First-principles data

Within r2SCAN molecular dynamics, one impact of a neutral 6.8 eV Xe atom on bare Pt(111) surface (30° off-normal incidence, aimed along a line 0.92 Å from one top-layer Pt atom and 1.86 Å from another, substrate temperature 0 K) (remark: one trajectory, not a mean) is found to have an E_kin of the remaining atoms at the final time step (372 fs) of 2.21 eV, a potential energy change at the end of the simulation (372 fs) of 1.23 eV and an accumulated damping loss E_damp to the surrounding solid at the last time step (t = 372 fs) of 0.86 eV.
Within HSE06 band edges on the r2SCAN+rVV10 line-up, a metal-ferroelectric-metal stack of (111)-oriented Pca2_1 Hf0.5Zr0.5O2 and N-terminated VN(111) at zero bias (thickness: 6 cation planes, alloy: ordered, electrodes: VN (B1) strained to the film, model: abrupt single-domain, P reference: cubic fluorite) (remark: this method missed its lab check; the electrode is strained by up to 6.9%; an electrode reconstructed) is found to have an E_C − E_F at the interface that the polarisation points away from of 2.08 eV, an electron injection barrier at the electrode to which the polarization points of 1.93 eV, a p-type SBH (polarization away from the interface) of 3.65 eV and a hole injection barrier at the electrode to which the polarization points of 3.80 eV.
An Ag-for-Ti substitution (AgTi) in Ti2N (space group P42/mnm) was studied in optB86b-vdW on r2SCAN geometries (remark: not checked against measurements), where its defect formation energy of dissolved Ag, chemical potentials fixed by bulk Ag and bulk Ti equals 4.12 eV.
an M-phase (P21/c) ZrO2 (-111) film with 6 layers of metal ions and vacuum on both sides (bare, doped with 1 Si for Zr per 44 Å² cell, dopants in the middle layers) was studied in one-shot HSE06 on r2SCAN+rVV10 orbitals and geometries (remark: not checked against measurements; the k-mesh can miss a band edge), where its E_vac − E_VBM at the surface with the higher E_vac equals 7.64 eV, its ionisation energy on the lower-vacuum-level side equals 7.19 eV, its χ (face with higher E_vac) equals 2.81 eV, its electron affinity χ at the face with the lower vacuum level equals 2.36 eV and its computed E_g (counting any surface states) equals 4.83 eV.
5-layer MoS2 with AbA CaC AbA CaC AbA stacking (sites labeled bottom to top, uppercase for anions and lowercase for cations) was studied in HSE06-D3(BJ) on r2SCAN+rVV10 geometries (remark: not checked against measurements), where its electrostatic potential difference (vacuum above minus vacuum below) equals 0.0 mV and its 2D electric polarization along the upward surface normal equals 0.000 pC/m.
The band of the symmetric Ru-O stretch of O bonded to three Ru (2 modes per cell) at the reacting site after the step O2 → O* + O* (O2 dissociates at its O-O bond) on bare Ru(0001) (1.0 nm² cell) was studied in r2SCAN+rVV10 (remark: such values missed their lab check in r2SCAN+rVV10; the product may have lower forms), where its intensity-weighted mean harmonic frequency equals 551 cm^-1.
Within DFT-PBEsol, wurtzite-type AlN containing Zr at 6.25% of cation sites and charge-balancing cation vacancies at 2.08% of cation sites (0 GPa, one Al44Zr3N48 quasirandom supercell, lowest of the unconstrained ferroelectric switching paths found, 48 formula units) (remark: not checked against measurements) is found to have an energy barrier for polarization reversal of 77.1 meV per formula unit.
Within PBE0-D4//rev-vdW-DF2, the sublimation Mg2(thd)2(dmamp)2(s) → Mg2(thd)2(dmamp)2(g) (1 formula unit per primitive cell of the P-1 molecular crystal) (remark: the same calculation in rev-vdW-DF2 missed its lab check on differences between like compounds) is found to have an electronic sublimation energy (no vibrational corrections) of 139.8 kJ/mol, a ΔH_sub(298 K) estimated as ΔE_static − 2RT of 134.8 kJ/mol and a D4 vdW part of the vibrationless sublimation energy of 174.9 kJ/mol.
A P-for-Ga substitution (PGa) in GaAs (in the q = +2 charge state) was studied in DFT-PBEsol, where its P-As bond length (4 nearest As atoms) equals 2.39 Å and its P–As stretching force constant for the 4 nearest As neighbors equals 4.7 eV/Å².
the surface step RhF6* + Al* → RhF5* + AlF* on the (111) face of rhodium was studied in harmonic transition-state theory on optB88-vdW//rev-vdW-DF2 (remark: the same calculation in rev-vdW-DF2 missed its lab check on barriers; the barrier may be too low, as DFT didn't follow the whole path; a lower minimum lies just before the saddle), where its log10 of the forward reaction rate per site in s⁻¹ at unit coverages and 200 °C equals 11.4, its log10 of the forward reaction rate per site in s⁻¹ at unit coverages and 300 °C equals 11.7 and its log10 of the forward reaction rate per site in s⁻¹ at unit coverages and 400 °C equals 11.8.
the fragmentation of an isolated GeH3(OH) molecule into GeH3⁻ and OH upon electron attachment was studied in B2GP-PLYP-D3(BJ)//ωB97X-D3(BJ) (remark: not checked against measurements), where its 0 K thermochemical threshold energy equals 2.72 eV.
the cleavage of the Ti-O bond in Ti(OH)3-OSi(OH)3 (a model cluster for Ti silicate) by aqueous H3PO4 (3 additional explicit H₂O, etchant at 1 mol L⁻¹, path starting with binding of the new group at the metal center) was studied in PBE0-D3(BJ)/SMD//B3LYP-D4 (remark: this method missed its lab check; includes the metal's uptake of water; the metal may hold too few waters; forms with a further bridge, which can be much lower, were left out), where its ΔG_PC relative to isolated reactants (T = 25 °C) equals -10.7 kJ/mol.
the second activated complex in the rupture of the Si–N bond of SiF3–NHSiH3 (a cluster mimicking silicon nitride) by NH2O⁻ in aqueous medium (3 further explicit waters, etchant at 1 mol/L, associative path; at this point: Si-O forms and Si-N breaks) was studied in ωB97M-V/SMD//B3LYP-D4, where its Si-N Wiberg bond order (bond to the leaving group) equals 0.72, its partial charge on the central Si from IAO population analysis equals 1.94 e, its IAO atomic charge on the departing N atom equals -1.21 e and its Wiberg bond order of the Si–O bond being formed equals 0.21.
V_Os-V_Al divacancy in AlOs (space group Pm-3m) was studied in DFT (r2SCAN) (remark: this method missed its lab check on diffusion in compounds; its lowest form is 2 × Os vacancy plus Os on Al's site; a lower path may exist; uses lower magnetic states in which it wasn't relaxed), where its barrier height for migration equals 2.91 eV, its activation enthalpy of diffusion, ΔH_f + ΔH_m, at stoichiometry and 300 °C equals 6.12 eV, its migration barrier relative to the lowest metastable state along the path equals 2.49 eV and its transition-state energy referenced to the unreconstructed defect equals 1.44 eV.
An O atom (neighbours Zn at 1.94 Å (which has 5 O), In at 2.12 Å (5 O), In at 2.31 Å (6 O), In at 2.33 Å (6 O)) in amorphous In-Ga-Zn-O (In:Ga:Zn = 3:1:2) (no defects, quench #1) was studied in DFT (r2SCAN) (remark: not checked against measurements; a learned potential made the glass), where its initial-state O 1s core-level binding energy shift relative to the O average in the defect-free film equals 0.28 eV.
Within r2SCAN-D4//PBE0-D3(BJ), the gas-phase reaction GeH3(SH) → GeH2 + H2S (remark: not checked against measurements; the saddle lies below the separated products) is found to have an enthalpy of activation, ΔH‡, at T = 298 K for one step of 183.8 kJ/mol.